Simulation summary

formula  space group  system  functional  remark  volume [Å³/atom]
Ti2CN  R-3m  +3% biaxial strain in the (0001) plane  DFT-r2SCAN  -  10
TiSn3Se8  P2/m  (100)-plane biaxial strain: +0.75%  vdW-DF2  doubtful: it relaxed to a cell whose proportions differ from the given one's by over 8%  29